Calculations on P substituting for N in Co3N (P6322) (1 in 6) with HSE12 (remark: doubtful: the cell isn't fully relaxed) yield a mean density of states in a window of roughly ±0.4 eV centred on EF of 0.131 states/eV per atom, a spin polarisation in the vicinity of the Fermi level of 27.67 %, a total magnetic moment per cell of 40 μ_B and a maximum local spin moment of 2.360 μ_B. Calculations on Mo3Ag (Cmmm) with DFT-r2SCAN yield a mean density of states in a window of roughly ±0.4 eV centred on EF of 0.636 states/eV per atom. Calculations on Ta11TiSn2Pb2 (C2) with DFT-PBEsol yield a mean density of states in a window of roughly ±0.4 eV centred on EF of 1.002 states/eV per atom and a formation energy referenced to the F4132 phases of Ti6SnPb and Ta6SnPb of 4.637 meV/atom. Calculations on Sr4Au2O (I4/mmm) with DFT-PBEsol yield a mean density of states in a window of roughly ±0.4 eV centred on EF of 0.516 states/eV per atom. Calculations on S substituting for Se (site 1 of 2) in ScSe (P63/mmc) (1 in 16) with DFT-HSE06 yield a mean density of states in a window of roughly ±0.4 eV centred on EF of 0.331 states/eV per atom. Calculations on a Pb_Sn center in HfSnTe4 (P3m1) (1 in every 4 substituted) with rev-vdW-DF2 yield a mean density of states in a window of roughly ±0.4 eV centred on EF of 0.480 states/eV per atom. Calculations on a Vac_Sr^0 center in SrMg9Y2 (R-3m) (calculated in a cell of 48 atoms) with DFT-r2SCAN yield a mean density of states in a window of roughly ±0.4 eV centred on EF of 0.774 states/eV per atom. Calculations on an O_C center (site 3 of 7) in V2Ta3Nb2C7 (R3m) (4.76% O doping) with TM yield a mean density of states in a window of roughly ±0.4 eV centred on EF of 0.381 states/eV per atom. Calculations on a Zn_Ag center (site 1 of 2) in CaAg6In6 (C2/m) (1 in every 12 substituted) with DFT-HSE06 yield a mean density of states in a window of roughly ±0.4 eV centred on EF of 0.285 states/eV per atom. Calculations on SrLaNiO4 (I4mm) with DFT-HSE06 yield a mean density of states in a window of roughly ±0.4 eV centred on EF of 0.091 states/eV per atom, a spin polarisation in the vicinity of the Fermi level of 100 % and a maximum local spin moment of 1.204 μ_B. Calculations on Sn4GeSi7 (P1) with GAM (remark: doubtful: the average over energy may be far from the value at the Fermi level itself, and can even change the other way) yield a mean density of states in a window of roughly ±0.4 eV centred on EF of 0.066 states/eV per atom. Calculations on a Mo_Ni center in L12 MnNi3 (1 in every 24 substituted) with DFT-PBEsol (remark: doubtful) yield a mean density of states in a window of roughly ±0.4 eV centred on EF of 1.061 states/eV per atom, a spin polarisation in the vicinity of the Fermi level of 12.05 %, a total magnetic moment per cell of 34.28 μ_B and a maximum local spin moment of 3.078 μ_B. With vdW-DF-C09, we obtain for GeSi3C3Sn (Pm) a mean density of states in a window of roughly ±0.4 eV centred on EF of 0.091 states/eV per atom. Calculations on TaNbW2Co8 (P3m1) with DFT-r2SCAN yield a mean density of states in a window of roughly ±0.4 eV centred on EF of 1.391 states/eV per atom. Calculations on MgHf3N (R-3m) with DFT-PBEsol yield a mean density of states in a window of roughly ±0.4 eV centred on EF of 0.508 states/eV per atom. With DFT-r2SCAN, we obtain for a P_Se center (site 5 of 8) in TaSn2PtSe8 (P3m1) (1 in every 32 substituted) a mean density of states in a window of roughly ±0.4 eV centred on EF of 0.247 states/eV per atom.